- Ga3BN4 in P6_3mc: PET-MAD-S 1.6 (machine-learned potential) cell volume per atom 9.8 A^3/atom
- SnPtS2Se in C2/m: DD-RSH-CAM theoretical E_g (direct) 1.971 eV